DFT results

Ba4BiAsO8 (Cmmm); HSE06; lattice parameter a: 5.844 Å; unit-cell edge length b: 13.47 Å; c: 5.915 Å; ρ: 6.856 g/cm3; ⟨dNN⟩: 2.188 Å; minimum first-shell distance around Bi: 2.302 Å